HISS gives a (10-10) film of MgSc2SnO6 (around 9 Å in thickness, indices relative to the ordered structure's axes) an electron affinity of 3.5 eV.

PBEsol+SOC predicts that the (110) face of rock-salt PuTe (10.9 Å thin film) has a density of states within about 0.2 eV of the Fermi level of 3.539 states/eV per atom, a largest spin moment on one atom of 5.245 μB and a largest orbital moment on one atom, in size of 2.499 μB.